Mn-P-Sc-Co glass (24 at.% P, 15 at.% Sc and 14 at.% Co, balance Mn) by r²SCAN (remark: a learned potential made the glass) → density ρ 5.50 g/cm^3
amorphous Sb15Te85 by r²SCAN+rVV10 → density ρ 5.691 g/cm^3, mean coordination 2.338, average bond length 2.840 angstrom
Se-Sb glass (31 at.% Sb, balance Se) by r²SCAN+rVV10 → density ρ 4.924 g/cm^3, mean coordination 2.360, average bond length 2.574 angstrom